When Li6VSbO8 [P2] is calculated with LDA (remark: doubtful: it includes the strain energy of another functional's geometry), the mixing energy relative to Li3VO4 and Li3SbO4 in the P2/c structure is 13.28 meV per atom.